{"formula": "the gas-phase dissociative ionization e⁻ + Cu(N2) → Cu + N2⁺ + 2 e⁻", "xc": "r2SCAN-D4//ωB97X-D3(BJ)", "remark": "not checked against measurements", "thermochemical threshold at 0 K [eV]": 15.58}
{"formula": "free-standing slab model of the anatase (I41/amd) TiO₂ (110) surface containing 10 cation layers", "case": "nothing adsorbed on either face", "xc": "one-shot HSE06 on r2SCAN+rVV10 orbitals and geometries", "remark": "not checked against measurements; one-shot gaps come out too wide in this compound; the k-mesh can miss a band edge", "Eea relative to the bulk conduction-band edge (mean of both sides) [eV]": 3.91}